r2SCAN run on Y6Al2BC (1 1 0) (Fm-3m) finished: surface energy σ = 1.31 J/m^2
r2SCAN run on Ca2CuZnAl2Sb2O12 (P42/n), (001) surface finished: surface energy σ = 2.14 J/m^2
r²SCAN, harmonic run on CaNiO3 (Cmcm) finished: r2SCAN-calculated lowest optical vibrational frequency at Γ (minus sign for imaginary modes) = 170 1/cm, max. phonon frequency at q = 0 (r2SCAN, without NAC) = 612 1/cm, r2SCAN frequency of the softest cell-doubling mode (imaginary shown as negative) = 101 1/cm, r2SCAN imaginary soft-mode frequency (most negative value, 0 if none) = 0 1/cm, maximum phonon wavenumber at the r2SCAN level = 657 1/cm, mean phonon wavenumber at the r²SCAN level = 393 1/cm
r2SCAN run on ZnGaPS (P3m1), temperature: 300, grain: 20 finished: c-axis lattice thermal conductivity at room temperature from the Boltzmann transport equation with r2SCAN = 25.37 W/m·K